Crystal; Symmetry; Case; Method; Result
MoPt2; Immm; biaxially strained by +0.8% in the (100) plane; DFT-PBEsol; "average DOS within approximately ±0.2 eV of the Fermi level 0.620 states/eV per atom; average Fermi velocity 5.271 10⁵ m/s; strain-induced change in total energy 3.472 meV atom⁻¹; average of the two in-plane principal stresses (tension taken as positive) 4.612 GPa"
MAX-phase Nb2GaC; -; biaxially strained by -0.75% in the (0001) plane; HISS; volume 14 Å³ per atom